Calculated properties

According to HSE06, Mo8BS16Br3 (R3) has a calculated least direct gap of 2.11 eV.
According to r2SCAN, ScGa3S6 (P-31c) has a bulk modulus of 18 GPa.
At the PBEsol level, Nd2Zn6Ge3 (P-62m) shows a mean linear thermal expansion at 300 K in the full quasi-harmonic approximation by PBEsol of 18.0 10⁻⁶/K and a share of the positive part of the expansion at 300 K that modes with a negative Grüneisen parameter cancel, by PBEsol of 0.00 %.
At the derived from AMSET without the carriers' screening of phonons (r2SCAN's bands fitted to HSE06's, with spin-orbit coupling), and from the phonons' Boltzmann equation (r2SCAN+rVV10) level, RbGaSb4 (Pnma) (temperature: 300) shows a peak figure of merit with holes at 300 K for the calculated lattice of 0.11.